Calculated properties

| crystal | system | theory | remark | result |
|---|---|---|---|---|
| cobalt thermal ALD on the Co(0001) surface by alternating CoCl$_{2}$ and CH$_{3}$CH$_{2}$OH pulses | doses: 10 Pa for 2 s then 100 Pa for 10 s, with 5 s purges | a mean-field microkinetic model on RPBE//rev-vdW-DF2 (worse than guessing on published processes) | this model missed its lab check; growth may be false or begin too cold, as the functionals may put it too far downhill; no growth of Co | net Co loading per cycle at T = 100 °C 0.00 atoms/nm²; net Co loading per cycle at T = 200 °C 0.00 atoms/nm²; net Co loading per cycle at T = 300 °C 0.00 atoms/nm²; net Co loading per cycle at T = 400 °C 0.00 atoms/nm² |
| CoSi grown by thermal ALD on Co/Si-terminated CoSi(100) with a Co(Cp)2 → SiCl$_{4}$ → H$_{2}$ cycle | doses: 10 Pa for 2 s then 100 Pa for 10 s then 100 Pa for 10 s, with 5 s purges | a mean-field microkinetic model on r²SCAN+rVV10//rev-vdW-DF2 (worse than guessing on published processes) | this model missed its lab check; growth from the precursor alone may be false; the model has no sink for the precursor's carbon, so any that stays limits growth; the slab's lower magnetic state isn't used; self-limited growth, off the film's composition | net Co loading per cycle at T = 400 °C 0.38 atoms/nm²; net Si loading per cycle at T = 400 °C 0.57 atoms/nm² |
| thermal ALD, film: CoSi$_{2}$, starting surface: CoSi$_{2}$(110), mixed Co/Si termination, pulse sequence: CoCl$_{2}$, Si$_{2}$H$_{6}$ | doses: 10 Pa for 2 s then 100 Pa for 10 s, with 5 s purges | a mean-field microkinetic model on RPBE//rev-vdW-DF2 (worse than guessing on published processes) | this model missed its lab check; growth may be false or begin too cold, as the functionals may put it too far downhill; growth from the precursor alone may be false; some by-products' volatility is assumed; self-limited growth; the amount may depend on the film's assumed reach | net Co loading per cycle at T = 400 °C 27 atoms/nm²; net Si loading per cycle at T = 400 °C 55 atoms/nm² |